Computed values

crystal  symmetry  method  result
monoclinic Mg2HgTe3  No. 9  a photodiode's simulation (drift-diffusion, with HSE06's gap and carriers and r2SCAN's spectrum)  bandwidth-efficiency product (BEP) 0.00 GHz; photodiode quantum efficiency (QE) at 940 nm 0.00 %
forsterite (Mg2SiO4)  -  a photodiode's simulation (drift-diffusion, with HSE06's gap and AMSET on r2SCAN's bands)  bandwidth-efficiency product (BEP) 0.00 GHz; photodiode quantum efficiency (QE) at 193 nm 0.00 %